Y3PdZn3Si2 (P-62m) by PBEsol (remark: without LO-TO splitting) -> highest optical phonon frequency at Γ 314 cm⁻¹
NbTi2C3 (P-3m1), neutral vacant Ti site, 24-atom supercell, referenced to the pure elements by r²SCAN+D3(BJ) -> E_form 8.36 eV
MgYPt2Si2 (P-3m1) by r2SCAN -> V/N 17.5 A^3/atom
YAgS2 (C2/m) by PBEsol (remark: doubtful) -> CBM effective mass 0.81 mₑ